Computed values

[harmonic transition-state theory on optB88-vdW//rev-vdW-DF2] reaction TaCl5* + Si* -> TaCl4* + SiCl* on silicon-terminated TaSi2(10-12) precovered with 11.8 Si/nm², slab cell with a surface area of 1.53 nm² (remark: the same calculation in rev-vdW-DF2 missed its lab check on clean surfaces' barriers; a ligand has nearly left the adsorbed molecule; the surface itself rearranges; may be too fast, as any rise to the separated fragments isn't counted): log10 of the forward rate constant in s⁻¹ (200 °C, per site at unit coverages) = 5.7, log10 of the forward rate constant in s⁻¹ (300 °C, per site at unit coverages) = 6.9, log10 of the forward rate constant in s⁻¹ (400 °C, per site at unit coverages) = 7.8
[r2SCAN on HSE06 geometries] quartz-type germanium oxide, nearest-neighbor H_i–N_O pair, charge +1, spin 1/2, about C1 symmetry, nucleus: O with 2 Ge at 1.74 to 1.75 Å, 3.27 Å from the atom with the most spin: quadrupole coupling eQVzz/h of ¹⁷O = -7.03 MHz, net spin on the atom (in its Voronoi cell) = 0.011 electrons
[r2SCAN+rVV10] amorphous sp²-bonded BN, reaction B-N + H2S → B-SH + H-N of one molecule with one B-N bond, at one 1.46 Å bond picked as typical, with the attacked B bonded to 3 N, and the leaving N to 3 B at angles of 121° and 129° to the bond (remark: the glass is a bond-switching model): zero-point correction to the energy of the molecule beside the bond before it reacts (relative to the free gas and the empty glass) = 0.07 eV, zero-point correction to the transition-state energy (relative to the free gas and the empty glass) = 0.01 eV, zero-point correction to the reaction energy (from the free gas and the empty glass) = 0.21 eV
[r2SCAN on r2SCAN+rVV10 geometries] OH-terminated m-ZrO2(-111) (4.5 bridging OH nm⁻²), C atom (in C16H41HfN4; bonded to 3 H and C; one of 8 alike) of reacted Hf(NEt2)4 (turned into C16H41HfN4 (with H from the slab, on O)), at a coverage of 0.56/nm² (remark: other products may be lower): Bader charge of C (ground state) = 0.02 e, Bader charge of C (with the core hole, counting its charge) = -1.09 e, adsorbate's gain of Bader electrons with the core hole (which overstates the charge transfer) = 0.07, range of the initial-state C 1s shifts over the like atoms (highest less lowest) = 0.56 eV
[rev-vdW-DF2//r2SCAN+rVV10] amorphous Si3N4 with 4.3 NH2 and 4.3 NH per nm², etch step (*N)2(*NH)SiF + HCl(g) → (*N)(*NH)SiClF + *NH (HCl breaking the Si-N back bond (to *N)), at the Si that starts bonded to F at 1.61, N at 1.70, N at 1.78 and N at 1.82 Å, whose 1.78 Å bond breaks, 1.16 nm² cell (remark: not checked against measurements; one patch of a glass that a learned potential made; one site of one small amorphous model; the surface is metastable, as it has a lower form): reaction energy (from the separated reactants to the product, at the best site found) = -1.30 eV
[DFT-r2SCAN] crystalline Si3Ge (P-4m2) with 1.9×10²⁰ cm⁻³ of Al impurities at 0.521% Si-site occupancy, chemically ordered alloy, neutral supercell dopants, site coordinated by 2 Si + 2 Ge, host r2SCAN lattice constants, mm2 site symmetry, SOC neglected (remark: not checked against measurements; another form is close in energy, and other methods may prefer it): shift of the valence band edge on doping (aligned at the host's cores) = 0.042 eV, spectral weight kept by the valence band edge = 93 %, share of the valence band edge on Al = 1.1 %, shift of the conduction band edge on doping (aligned at the host's cores) = 0.013 eV, spectral weight kept by the conduction band edge = 100 %, share of the conduction band edge on Al = 0.2 %
[r2SCAN ΔSCF on r2SCAN+rVV10 geometries] pristine molybdenum (110) substrate, surface Mo atom (bonded to 10 Mo, and to Cl and Ge of the adsorbate; 0.1 Å above the adsorbate-free surface's top heavy atom; one of 3 alike) beside reacted GeCl4 (split into Ge (on Mo) and 4 × Cl (on Mo)), at a coverage of 0.89/nm² (remark: its lab check passed, but had no case like this; other products may be lower): core-level Mo 3d5/2 binding energy (from the Fermi level, calibrated to one measured line) = 227.84 eV, core-level Mo 3d5/2 binding-energy shift (relative to the substrate's own line) = -0.05 eV, initial-state part of the Mo 3d5/2 shift (relative to the substrate's own line) = 0.06 eV, final-state (screening) part of the Mo 3d5/2 shift (relative to the substrate's own line) = -0.11 eV
[binary-encounter-Bethe (BEB) theory on G0W0 levels//ωB97X-D3(BJ)] gaseous HfCpH, name: (cyclopentadienyl)hydridohafnium (remark: not checked against measurements; a ground state's spin is unsure; spin-contaminated; a structure keeps a stray imaginary mode): total electron-impact ionization cross section at 50 eV = 18.2 Å², total electron-impact ionization cross section at 70 eV = 18.5 Å², total electron-impact ionization cross section at 100 eV = 17.5 Å², total electron-impact ionization cross section at 200 eV = 13.4 Å², total electron-impact ionization cross section at 500 eV = 7.71 Å², total electron-impact ionization cross section at 1000 eV = 4.63 Å²
[r2SCAN ΔSCF on r2SCAN+rVV10 geometries] hydroxylated wurtzite ZnO(0001), with 5.6 bridging OH per nm², surface Zn atom (bonded to 3 O, and to O of the adsorbate; 1.3 Å below the adsorbate-free surface's top heavy atom) beside intact adsorbed CO, coverage 0.92 per nm² (remark: the slab has an unscreened polarization field; a bond of the surface opens): final-state (screening) part of the Zn 2p3/2 shift (relative to the substrate's own line) = 0.19 eV
[LC-ωPBE + transition-state theory with a kT/h prefactor] Si dangling bond (three O back bonds) near the SiO2/Si(001) interface (model 4), 3.3 Å into the amorphous SiO2 from interface 1, total charge 0, reaction: Si• + HF → Si-F + H (remark: one path at one site in one model; the released atom ends up bonded, not free; the reactants have a lower arrangement; not checked against measurements): log10 of the zero-point-corrected forward rate per second (at 125 °C) = -0.5, log10 of the zero-point-corrected forward rate per second (at 400 °C) = 5.2
[r2SCAN ΔSCF on r2SCAN+rVV10 geometries] clean NiSi(010) (Pnma setting, b the shortest axis), surface Ni atom (bonded to 4 Si, and to N of the adsorbate; 0.2 Å above the adsorbate-free surface's top heavy atom; one of 2 alike) beside intact adsorbed Sn(NMe2)4, at a coverage of 0.44/nm² (remark: its lab check passed, but had no case like this; the thin slab distorts; the surface is metastable, as it has a lower form; at best metastable, as a reacted form is lower): core-level Ni 2p3/2 binding-energy shift (relative to the substrate's own line) = -0.73 eV, initial-state part of the Ni 2p3/2 shift (relative to the substrate's own line) = -0.66 eV, final-state (screening) part of the Ni 2p3/2 shift (relative to the substrate's own line) = -0.07 eV
[DFT-r2SCAN] GeTe in R3m, polar rhombohedral structure, in biaxial tension in (10-10), equal strains in the plane, free along its normal: lowest phonon frequency (over a small supercell's wavevectors without the translations, negative if imaginary, at 4% biaxial strain) = 1.26 THz